crystal  symmetry  system  functional  work function Φ [eV]
Ge7HoRh3  R-3c  (10-10) facet  r2SCAN+rVV10  4.53